{"formula": "spinel MgGa2O4", "sg": "Fd-3m", "xc": "HSE06", "VRH shear modulus G [GPa]": 86.01, "modulus of elasticity (Hill average) [GPa]": 224.0, "C11 [GPa]": 255.9, "C12 [GPa]": 154.8, "C44 [GPa]": 122.8, "VRH Poisson's ratio": 0.302, "experiment": "C11 280.18 GPa (spinel, single crystal, 295 K, resonant ultrasound spectroscopy), C12 148 GPa (spinel, single crystal, 295 K, resonant ultrasound spectroscopy), C44 129.87 GPa (spinel, single crystal, 295 K, resonant ultrasound spectroscopy)"}
{"formula": "CaGa₂Ni₂", "sg": "I4/mmm, no. 139", "case": "neutral gallium vacancy (V_Ga), 25-atom host supercell, chemical potentials taken from the elemental phases", "xc": "PBEsol", "formation energy E_f [eV]": 2.09}